Computed values

MoSi2 [I4/mmm, No. 139], cleavage along a (001) plane doped with Cr at Mo sites, C11b structure, 2.44 Cr per nm² or 1 per 4 primitive cells of the plane, neutral cell, cut between atomic planes 1.33 Å apart, with Si outermost on both sides by PBEsol on rescaled r²SCAN geometries (remark: not checked against measurements) -> change in the relaxed work of separation per Cr atom (its segregation energy from the crystal to the new surface, negative if it embrittles) -0.14 eV, relative change in the relaxed work of separation (from the pure crystal's) -1.0 %, relaxed work of separation (both faces together) 5.22 J/m²